| crystal | symmetry | system | theory | calculated band gap [eV] | lab value |
|---|---|---|---|---|---|
| rhombohedral InAlAsSb(112̄0) surface | R3m | 10.8 Å film | HISS | 1.34 | - |
| TaV2 | P63/mmc | (10-10) surface, 13.1 Å film | r2SCAN | 0.00 | bulk TaV2 (C14, P63/mmc): band gap = 0 eV (a metal, no gap) |
| SrPtGe3 | I4mm | (100) surface, 9.0 Å film | PBEsol | 0.00 | bulk SrPtGe3 (BaNiSn3 type, I4mm): band gap = 0 eV (a metal, no gap) |
| tetragonal BaMgPb | P4/nmm | - | HSE12 | 0.00 | - |
| orthorhombic W₃Mo₂Ni(010) surface | Amm2 | 9.7 Å film | r2SCAN | 0.00 | - |
| monoclinic BaHCl₂ | P2/m | - | HSE06 | 6.81 | - |
| Y4Ga2O | I4/mmm | (100) surface, 9.0 Å film | LDA | 0.00 | - |
| monoclinic SrMgC₄ | C2/m | - | HSE12s | 3.04 | - |
| orthorhombic CuBiSF₂(110) surface | Cmcm | 14.7 Å film | HISS+SOC | 3.50 | - |
| SnGeBi4Se8 | Cm | sheet, 1 layer | rev-vdW-DF2 | 0.00 | - |
| orthorhombic dimolybdenum nitride (Mo₂N) | Pmmn | - | MVS | 0.00 | Mo2N (phase not stated): band gap = 0 eV (a metal, no gap) |
| Ta2NiAl3 | P63/mmc | (10-10) surface, 13.2 Å film | LDA | 0.00 | - |
| orthorhombic ordered Cd₀.₈Zn₀.₂S(100) surface | Imm2 | 8.1 Å film | r2SCAN | 2.21 | - |
| monoclinic Mg₂GeSiO₆(010) surface | P2₁/c | 5.0 Å film | HSE06 | 4.44 | - |
| rhombohedral BaBi₂B₂O₇ | R32 | - | r2SCAN | 2.93 | - |
| cubic Zr₃Pt | Pm3̄n | - | HSE06 | 0.00 | - |